We ran HSE on the (111) surface of Ni6In2N (Fm-3m) (8.7 Å film) and found that its work function is 4.87 eV.
When the (110) surface of Ta$_{5}$Ru (P4/mmm) (9.1 Å thick film) is calculated with HSE, the work function is 4.75 eV.
When the (0001) surface of Mg$_{3}$Hf$_{3}$Zr (P6$_{3}$/m) (9.9 Å thick film) is calculated with HSE, the work function is 4.09 eV.
We ran MGGAC on the (11-20) surface of Ti$_{6}$NO$_{2}$ (P-31m) (5.1 Å thick film) and found that its work function is 3.59 eV.
When the (100) surface of SrPd2Si2 (I4/mmm) (4.3 Å film) is calculated with r²SCAN, the work function is 3.52 eV.
We ran HISS on the (110) surface of HfZr$_{2}$Cu (P4/mmm) (11.1 Å thick film) and found that its work function is 3.84 eV.
We ran OFR2 on the (001) surface of TaPt$_{2}$ (I4/mmm) (16.8 Å thick film) and found that its work function is 5.28 eV.
We ran DFT-LDA on a sheet of CuBr$_{2}$ (C2/m) (3-layer slab) and found that its work function is 6.24 eV.
We ran r²SCAN+D3(BJ) on a sheet of Hf$_{3}$TaSe$_{4}$Te$_{4}$ (Cm) (2-layer slab) and found that its work function is 4.82 eV.
We ran WC on a (100) film of PdNi$_{4}$ (≈7-Å-thick layer, film plane {211} in the underlying cubic frame) and found that its work function is 4.93 eV.
When the (10-10) surface of TaRu$_{5}$ (P-62m) (12.3 Å thick film) is calculated with r²SCAN, the work function is 4.49 eV.
We ran HSE on the (11-20) surface of Ti$_{2}$SnN (R3m) (9.2 Å thick film) and found that its work function is 3.58 eV.
When a (11-20) film of CaPtAl$_{2}$ (around 9 Å in thickness, indices relative to the ordered structure's axes, outermost Al exchanged for Mg) is calculated with r²SCAN, the work function is 3.56 eV.
When the (101) surface of MgCoB (P4/nmm) (11.9 Å thick film) is calculated with GGA-PBEsol, the work function is 4.77 eV.
When a (100) film of ZrMo$_{4}$ (roughly 7 Å in thickness, a {210} face of the cubic parent, outermost molybdenum substituted with tungsten) is calculated with r²SCAN, the work function is 4.49 eV.
We ran mBEEF on the (100) surface of CaFeO3 (Pnma) (10.5 Å film) and found that its work function is 6.01 eV.
When the (100) surface of Mg4Bi2N (I4/mmm) (6.5 Å film) is calculated with GGA-PBEsol, the work function is 4.14 eV.
When the (110) surface of ordered PdIn$_{0.5}$Ga$_{0.5}$ (P4/mmm) (4.3 Å thick film) is calculated with GGA-PBEsol, the work function is 4.65 eV.
When a (110) film of YAu2In (about 7 Å thick) is calculated with v2-sregTM, the work function is 3.89 eV.
When the (100) surface of CsK2Au2 (Cmc21) (10.3 Å film) is calculated with HSE12s, the work function is 2.13 eV.
When a (110) film of Sn (about 8 Å thick, with Si for the outermost Sn) is calculated with r²SCAN, the work function is 4.06 eV.
We ran GGA-PBEsol on the (10-10) surface of Sc3Rh2In3 (P-62m) (12.8 Å film) and found that its work function is 3.53 eV.
When the (001) surface of SrMg$_{2}$Ag (Cmcm) (8.4 Å thick film) is calculated with HSE, the work function is 3.31 eV.
We ran HSEsol on the (10-10) surface of Sc4Ni2ZnGa (R-3m) (3.9 Å film) and found that its work function is 3.35 eV.